First-principles data

crystal	system	theory	d_min(Ti–Al), adsorbate Ti to surface Al [Å]
atomic Ti adsorbed on Al-terminated γ-TiAl(110) precovered with 15.3 Al per nm²	1.37 nm² cell	rev-vdW-DF2	2.74